{"formula": "Co2MnGe(110)/SiSe2(010) stack", "xc": "r2SCAN+rVV10", "remark": "this method failed a lab check: work of separation", "interface separation energy [J/m²]": 0.64}
{"formula": "Pnma SrCO3(001) on P63/mmc MoTe2(0001)", "xc": "r2SCAN+rVV10 with HSE06 band edges", "ΔE_v (SrCO3 relative to MoTe2) [eV]": -1.46, "ΔE_c (SrCO3 relative to MoTe2) [eV]": 3.73}
{"formula": "zinc blende-type BN(110)–Ag(001) interface", "xc": "r2SCAN+rVV10", "interfacial distance [Å]": 2.48}
{"formula": "largely disordered CdTc–HfSiO4 interface, interfacial oxygen 2 nm⁻²", "xc": "r2SCAN meta-GGA", "remark": "a learned potential made the glass", "separated-electrode WF [eV]": 4.221, "unrelaxed interfacial separation energy per unit area [J/m²]": 1.313}
{"formula": "B0.8Ta0.2O1.7 on GaN", "xc": "r2SCAN with hybrid band edges", "remark": "a learned potential made the glass; this method failed a lab check: barrier for electrons", "ΔE_c (B0.8Ta0.2O1.7 relative to GaN) [eV]": 2.335}
{"formula": "film of Hf2Te(001) on Ge2Sb2Te5(0001)", "xc": "r2SCAN+rVV10 with HSE06 band edges", "remark": "this method failed a lab check: a barrier's change between two metals on one substrate", "Schottky barrier Φ_n [eV]": -0.13, "Schottky barrier Φ_p [eV]": 0.47}
{"formula": "Y0.7Hf0.3O1.2N0.3 on GaN", "xc": "dielectric-dependent PBE0", "remark": "a learned potential made the glass", "calculated forbidden gap width of the dielectric [eV]": 4.435}
{"formula": "Sb2S3(100)/Ba4As2O(001) interface", "xc": "r2SCAN+rVV10 with HSE06 band edges", "ΔE_v (Sb2S3 relative to Ba4As2O) [eV]": -1.25, "ΔE_c (Sb2S3 relative to Ba4As2O) [eV]": -0.60}